[HSE06 hybrid DFT] CoNiCu6 (11-20) surface (P3m1), 3.7 Å film: work function φ = 4.2 eV
[HSE06 hybrid DFT] dizirconium silicide (100) surface (I4/mmm), 7.7 Å film: work function φ = 3.4 eV
[SOGGA] Rh2In2Sn, (10-10)-oriented film, about 8 Å thick (on the ordered crystal's own axes): work function φ = 4.4 eV
[vdW-DF-C09] Fe2CoPd3 (110) surface (P4/mmm), 3.7 Å film: work function φ = 4.6 eV
[r2SCAN+rVV10] TiRhCoZn (F-43m), (110) surface, 4.2 Å film: work function φ = 4.6 eV
[HSEsol] Sr2NiGe (R3m), (11-20) surface, 6.3 Å film: work function φ = 2.8 eV
[HSE06 hybrid DFT] V11Co (001) surface (Immm), 12.3 Å film: work function φ = 4.9 eV
[HISS] Ba2Pt6GeAs (11-20) surface (R-3m), 10.0 Å film: work function φ = 4.3 eV
[DFT (PBEsol)] Pd8AuSn2 (100) surface (C2/m), 13.3 Å film: work function φ = 4.6 eV
[HSE06 hybrid DFT] Pt2NiAg, (11-20)-oriented film, about 8 Å thick, with Cu for the outermost Ag (remark: doubtful): work function φ = 4.6 eV
[BEEF-vdW] Y5ScAl4 (110) surface (P4/mmm), 5.0 Å film: work function φ = 3.3 eV
[r2SCAN meta-GGA] AuPd2InSn2, (10-10) film, about 12 Å thick (on the ordered crystal's own axes), with Bi for the outermost Sn: work function φ = 4.1 eV
[DFT (PBEsol)] Ni2AgSn, (100)-oriented film, about 9 Å thick ({0001} on the underlying hexagonal axes), with Ge for the outermost Sn: work function φ = 4.7 eV
[TM] Heusler TiPd2Sn (Fm-3m), (110) surface, 4.5 Å film: work function φ = 4.3 eV
[r2SCAN meta-GGA] Ni2Cu4Al (R3m), (11-20) surface, 6.4 Å film: work function φ = 4.4 eV
[DFT-LDA] C40 titanium disilicide (0001) surface, 4.4 Å film: work function φ = 4.3 eV [measured: TiSi2 (Fddd): work function = 3.95 eV]
[HISS] MnFe2Ni (110) surface (P4mm), 5.2 Å film (remark: doubtful): work function φ = 4.3 eV
[TM] Ca4Sb2N (100) surface (I4/mmm), 11.8 Å film: work function φ = 3.7 eV
[DFT (PBEsol)] Pt5Zn4Ga (P4/mmm), (101) surface, 11.2 Å film: work function φ = 4.8 eV
[MS1] InAl8 (100) surface (I4/mmm), 13.2 Å film: work function φ = 4.1 eV
[WC] gallium monoxide (001) surface (P41212), 9.0 Å film: work function φ = 5.2 eV
[DFT (PBEsol)] CoCu5Sn6 (11-20) surface (R-3), 7.0 Å film: work function φ = 4.3 eV
[DFT (PBEsol)] Nb2Te3 (100) surface (C2/m), 12.4 Å film: work function φ = 4.6 eV
[vdW-DF-C09] La2Pd6Al (R-3m), (0001) surface, 5.8 Å film (remark: doubtful): work function φ = 4.1 eV